Computed values

Formula	Space group	System	Theory	Wavenumber of the lowest-lying optical phonon at the Brillouin zone centre (negative if imaginary) [1/cm]
Al2PAs	P-4m2, tetragonal	shear strain of +3.6% between the [100] and [001] directions	GFN1-xTB (tight binding)	85.96